Simulation summary

Within PET-OMat-S (machine-learned potential), As2BiSn4 (P1) (remark: without LO-TO splitting) is found to have an ω_max(Γ) of 193 1/cm.
Within SevenNet-l3i5 (machine-learned potential), Ag3La4Pd (Pmm2) (remark: without LO-TO splitting) is found to have an ω_max(Γ) of 119 1/cm.
Within PET-MAD-S 1.6 (machine-learned potential), As2In5N2P (Imm2) (remark: without LO-TO splitting) is found to have an ω_max(Γ) of 492 1/cm.
Within MACE-MPA-0+D3(BJ) (machine-learned potential), Al4GaN8Sc3 (Cm) (remark: without LO-TO splitting) is found to have an ω_max(Γ) of 746 1/cm.
Within GGA-PBEsol, AsAu2KO4 (I222) (remark: without LO-TO splitting) is found to have an ω_max(Γ) of 695 1/cm.
Ag5Ni (Cmmm) was studied in GGA-PBEsol (remark: without LO-TO splitting), where its ω_max(Γ) equals 195 1/cm.
Within PET-OMAD-S (machine-learned potential), MgPd2Zr (Cmmm) (remark: without LO-TO splitting) is found to have an ω_max(Γ) of 262 1/cm.
Mg3Ti5 (Cmmm) was studied in PET-OMAD-S (machine-learned potential) (remark: without LO-TO splitting), where its ω_max(Γ) equals 328 1/cm.